First-principles data

formula  space group  case  method  remark  conduction band minimum below the vacuum level [eV]
ordered Zr0.5Hf0.5O2  I-4m2  (100) surface plane, 4.0 Å film  HSE06@PBE  -  2.28
Pb2SSe  R-3m  (11-20) surface, 8.5 Å film  DFT (r2SCAN)  -  3.34
TiS3  -  V_Ti[0] in a sheet, 32-atom cell  hybrid DFT (HSE06)  doubtful  5.21
diamond-cubic Ge  -  (111) surface plane, 13.3 Å film, hydrogen-capped  DFT (r2SCAN)  -  4.09
ordered ThSe0.5S2.5  Pm  nanosheet, 1 layer  rVV10  doubtful  4.76
Bi2S3  R-3m  nanosheet, 2 layers  rev-vdW-DF2  -  5.54
CdI2-type MgI2  -  nanosheet, 4 layers  DFT (LDA)  -  3.01
ordered CdSe0.5Te0.5  P3m1  (11-20) surface plane, 8.9 Å film  PBE0@PBE  -  3.57